Hf4AuZnN2 (space group P-6m2)
functional: PBEsol
formation energy: -1.10 eV per atom

monoclinic SnGeBi4Te8 (space group No. 10)
functional: r2SCAN
hole mass (harmonic mean over directions): 0.354 m_e